## a-InGaZnO₄ at a low density of 5.53 g/cm³, Zn atom (bonded to 4 O; 3.34 Å from the defect) at interstitial H (charge -1; as H on metal; nearest metals Ga at 1.5 Å, Ga at 2.7 Å, Ga at 2.8 Å, Ga at 3.2 Å and Zn at 3.3 Å)
r²SCAN results
remark: such values missed their lab check; a learned potential made the glass; usually not the lowest form at this charge; includes a lasting rearrangement of the glass
⁶⁷Zn NQCC (C_Q): -20.1 MHz
quadrupole asymmetry parameter η: 0.82

## the reaction SiH3N(CH3)2* → N(CH3)2* + SiH3* on Si-terminated tetragonal WSi2(112) precovered with 9.6 CO per nm², 1.24 nm² cell
r2SCAN+rVV10//rev-vdW-DF2 results
remark: the same calculation in rev-vdW-DF2 missed its lab check on clean surfaces' barriers; the surface itself rearranges; the layer rearranges into a lower form than its reference; an adsorbed state may be short-lived; the layer has a lower arrangement that the search missed; counts from the reactant's rearranged layer; the top may be too high, as its layer is in a higher form than the reactant's; the search may have missed a lower arrangement of the layer; may include a further rebuilding of the surface; the layer is metastable
reaction barrier measured from the adsorbed reactant: 1.35 eV

## a shorted capacitor of wurtzite Al0.67Sc0.33N (0001) between Mo(110) electrodes, 8 cation planes thick, ordered alloy with zigzag chains of the rarer cation, bcc Mo strained to fit the film, abrupt single-domain model, with W in place of the metal of the electrode's first plane at its top interface, at the bottom electrode
RPBE on r2SCAN+rVV10 geometries results
remark: the same calculation in r2SCAN+rVV10 missed its lab check; includes any change in the interface's bonding
electron barrier change ΔΦ_n upon polarization switching (away from the electrode minus toward it): -0.33 eV

## interstitial In atom in the vicinity of the a-Al₂O₃/a-InGaZn₄O₇ interface, within amorphous InGaZn₄O₇, 0.7 Å off interface 2, attached to 5 O in charge state q = +3, to 5 O in charge state q = +1
TASK results
remark: one site in one model; shallow levels aren't counted; includes a wider rearrangement of the stack; the defect moves or rebonds away from this site
energetically favored charge state with the Fermi level at the top of the valence band of amorphous InGaZn₄O₇: 3 e
equilibrium defect charge in the n-type limit, E_F = E_C of amorphous InGaZn₄O₇: 1 e

## reaction WH2Cp2(g) + 4 H2(g) → W(s) + 5 C2H4(g)
r2SCAN+rVV10//rev-vdW-DF2 results
remark: this method missed its lab check, putting depositions too far uphill
electronic energy change of the reaction, ΔE: -0.53 eV
Gibbs free energy of reaction at 200 °C and 1 bar partial pressure of each gas: -0.75 eV
Gibbs free energy of reaction at 300 °C and 1 bar partial pressure of each gas: -0.92 eV
Gibbs free energy of reaction at 400 °C and 1 bar partial pressure of each gas: -1.08 eV

## bare Cu(100) surface, ordered monolayer of the phosphonic acid C6H6F9O3P (R-PO(OH)2 → RPO3H* + ½ H2, R = 1H,1H,2H,2H-perfluorohexyl), 3.16 molecules/nm², 1 per cell
rev-vdW-DF2 results
remark: this kind of calculation missed its lab check
adlayer thickness from the outermost atom of the uncoated surface to that of the adsorbates, disregarding hydrogen: 9.6 Å

## amorphous-phase In₂O₃, In atom (bonded to 5 O; 3.35 Å from the defect) at interstitial H (charge -1; as H on metal; nearest metals In at 1.9 Å, In at 2.0 Å, In at 2.8 Å, In at 3.3 Å and In at 3.6 Å)
r²SCAN results
remark: such values missed their lab check, which had only other elements; a learned potential made the glass; usually not the lowest form at this charge
QCC C_Q for In-115: -254 MHz
quadrupole asymmetry parameter η: 0.56

## a-Ga-Zn-O (cation ratio Ga:Zn = 1:2), Zn atom (neighbours O at 1.98 and 2.10 Å; H at 1.56 Å; nearest metal Zn at 2.71 Å; 1.56 Å from the defect) at an O vacancy with one H 2.6 Å away (charge -1; as H on metal; the missing O was bonded to 4 Zn; the metals nearest to the vacant site are Zn at 1.5 Å, Zn at 1.6 Å, Zn at 1.8 Å, Zn at 2.1 Å and Zn at 3.5 Å)
r²SCAN results
remark: not checked against measurements; a learned potential made the glass; metals trap two of the electrons, and in HSE06 such forms are almost never as stable as charge +1; without the cell's charged background, about 0.2 eV higher per unit of positive charge; with the core hole its sign may differ
Zn 1s BE shift (initial state only) vs. mean Zn BE of the defect-free film: 0.70 eV
initial-state Zn 1s core-level shift (CLS) from the same atom's binding energy in the pristine structure: -0.23 eV

## abstraction reaction AlH(CH₃)₂ + CF₃ → Al(CH₃)₂ + CHF₃ in the gas phase
CCSD(T)//ωB97X-D3(BJ) results
remark: the same calculation in ωB97M-V missed its lab check on activation energies
enthalpic barrier at 298 K from infinitely separated reactants along the doublet reaction path: 8.9 kJ/mol

## a-In-Ga-O (cation ratio In:Ga = 1:5), O atom (bonded to 1 In and 2 Ga; 3.82 Å from the defect) at interstitial H (charge -1; as H on metal; nearest metals Ga at 1.6 Å, In at 2.3 Å, Ga at 3.0 Å, In at 3.1 Å and Ga at 3.2 Å)
HSE06 on r2SCAN geometries results
remark: such values missed their lab check; a learned potential made the glass; usually not the lowest form at this charge
oxygen-17 quadrupolar coupling C_Q: 3.54 MHz

## antipolar orthorhombic (Pbca) HfO₂ doped with 6.25 cat.% Sc, charge-compensated by oxygen vacancies on 1.56% of the O sites, ε_xx = ε_yy = +1% referred to the polar phase's (111) plane, this phase's own lowest-energy orientation, one SQS realization, Hf₃₀Sc₂O₆₃
r2SCAN+rVV10 results
effective CN of Sc: 6.3
d_mean(Sc), bond length: 2.151 Å
effective CN of Hf: 6.8
d_mean(Hf), bond length: 2.139 Å
effective CN of O: 3.4
d_mean(O), bond length: 2.139 Å

## hexagonal GaN, pair made of a nitrogen-site vacancy and calcium at the gallium position (VN–CaGa), charge +2, atom: Ca with 3 N at 2.22 to 2.26 Å, part of the defect
r²SCAN results
remark: the vacancy's electrons may be shared out unevenly
Ca Bader charge q (ground state): 1.43 e

## tetragonal ZrSiO₄ (space group I4₁/amd), yttrium at the zirconium position (YZr), 0 charge state, S = 1/2, symmetry close to C1
PBEsol on HSE06 geometries results
remark: the defect's images may have set the spin's place
total net spin on oxygen atoms: 1.03 electrons
total net spin on silicon atoms: -0.01 electrons
total net spin on yttrium atoms: 0.00 electrons
total net spin on zirconium atoms: -0.02 electrons

## hydroxylated w-ZnO(0001) with a bridging OH coverage of 5.6 nm⁻², C atom (bonded to O and 2 C) of intact adsorbed hexafluoroacetylacetone (enol), coverage = 0.92/nm2
r2SCAN ΔSCF on r2SCAN+rVV10 geometries results
remark: its lab check passed, but had no case like this; the slab has an unscreened polarization field; the slab's own field lowers the top's lines by roughly 0.2 eV against the substrate's; a bond of the surface opens
C 1s BE (vs. E_vac of the adsorbate-free surface, one-point calibration to experiment): 289.75 eV

## Pca2₁ HfO₂ with an uncompensated oxygen-vacancy concentration of 3.12% of the O sublattice, (001) film at -2% biaxial strain, Hf32O62 cell, lowest unconstrained path found for polarization reversal in 32 formula units
LDA results
remark: not checked against measurements; a path that begins at a vacancy wasn't tried
ferroelectric switching barrier: 33.7 meV per formula unit

## reconstructed β-Si₃N₄(0001) surface, free of adsorbates, one impact of a neutral 5 eV Cl atom, θ = 0° from the surface normal, impact parameter b = 1.78 Å (N, depth 0.8 Å) and 0.46 Å (Si, depth 1.9 Å), T_slab = 0 K, depth = 0 at the topmost host atom, negative above
r2SCAN molecular dynamics results
remark: one trajectory, not a mean
depth of the projectile at t = 80.2 fs: -0.39 Å
depth of the projectile at t = 97.5 fs: -0.91 Å
depth of the projectile at t = 115 fs: -1.33 Å
depth of the projectile at t = 136.6 fs: -1.68 Å
depth of the projectile at t = 189.9 fs: -1.84 Å
depth of the projectile at t = 232 fs: -1.75 Å

## rutile GeO₂ (space group P4₂/mnm), pair made of antimony at the germanium position and fluorine at the oxygen position (SbGe–FO), charge state 0
r²SCAN results
remark: such values missed their lab check
initial-state O 1s core-level shift ΔE_B with respect to the perfect crystal for the atom at 2.2 Å from the defect centre: -0.33 eV
initial-state Ge 2p core-level shift ΔE_B with respect to the perfect crystal for the atom at 2.3 Å from the defect centre: 0.20 eV
ΔE_B(O 1s) relative to the perfect crystal (initial state, mean of 2 atoms 2.4 Å from the defect centre): -0.25 eV
initial-state Ge 2p core-level shift ΔE_B with respect to the perfect crystal for the atom at 2.6 Å from the defect centre: 0.40 eV
O 1s binding energy shift from the defect-free crystal in the initial-state approximation, for one atom 2.7 Å from the defect centre (lower value of 2 site types at this distance): -0.48 eV
initial-state O 1s core-level binding energy shift relative to the pristine crystal, averaged over 2 atoms at 2.7 Å from the defect center (higher value of 2 inequivalent site types at that distance): 0.32 eV

## additional nickel atom in the amorphous GeO₂ matrix, charge state +1, averaged over the lowest-energy site in each cell
r²SCAN results
remark: a learned potential made the glass
Ni Bader charge: 0.85 e
total magnetic moment: 1 μB

## cubic AlAs, diffusion of interstitial gold, path: the lowest for long-range travel, charge +1
HSE results
remark: not checked against measurements
diffusion energy barrier: 0.19 eV

## N₂H₄* decomposition to NH₂NH* + H* over Ir(111) in the presence of coadsorbed ethylcyclopentadienyl (EtCp) at 1.9 nm⁻², in-plane cell area 1.61 nm²
harmonic transition-state theory on r2SCAN+rVV10//rev-vdW-DF2 results
remark: the same calculation in rev-vdW-DF2 missed its lab check on clean surfaces' barriers
log10(k_1/s⁻¹), forward step, T = 200 °C: 5.7
log10(k_1/s⁻¹), forward step, T = 300 °C: 6.8
log10(k_1/s⁻¹), forward step, T = 400 °C: 7.5
log10(k_rev/s⁻¹) at 300 °C, per site at unit coverages: 5.7

## a-InGaZnO (In:Ga:Zn = 4:1:1), O atom (bonded to 3 In; to 3 In and 1 Zn without the defect; 2.58 Å from the defect) at an O vacancy holding one H (charge +1; as H on metal; the missing O was bonded to 3 In; nearest metals In at 2.1 Å, In at 2.2 Å, In at 2.9 Å, In at 3.7 Å and In at 3.7 Å)
HSE06 on r2SCAN geometries results
remark: such values missed their lab check; a learned potential made the glass
oxygen-17 quadrupolar coupling C_Q: 5.20 MHz

## a-InGaZnO (In:Ga:Zn = 2:3:1), O atom (bonded to 2 In and 1 Ga; 3.45 Å from the defect) at an O vacancy holding one H (charge +1; as H on metal; the missing O was bonded to 2 In and 2 Ga; nearest metals Ga at 1.9 Å, Ga at 2.4 Å, In at 2.4 Å, In at 2.8 Å and In at 3.4 Å)
r²SCAN results
remark: such values missed their lab check; a learned potential made the glass
oxygen-17 quadrupolar coupling C_Q: 4.68 MHz
quadrupole asymmetry parameter η: 0.89

## theta-Al₂O₃, silicon at the aluminum position (SiAl), Al site with 4 O ligands, mean bond length 1.77 Å, net spin moment 0 μB when the charge is +1 and 1 μB when it is 0
r²SCAN results
remark: one charge is never the lowest (negative U)
mass-weighted lattice relaxation ΔQ between the +1 and 0 charge states: 2.33 amu^½ Å
largest atomic displacement between the +1 and 0 charge states: 0.23 Å

## bilayer of GaSe-type In2SSe (S-In-In-Se from the bottom) on InSe midway between AbbA BaaB and AbbA CbbC stacking, anion positions in capital letters, lowest plane first, strained to remove the lattice mismatch
HSE06-D3(BJ) on r2SCAN+rVV10 geometries results
remark: not checked against measurements; sensitive to the layer spacing, which this method didn't relax
energy vs. the AbbA BaaB stacking: 25.34 meV per unit cell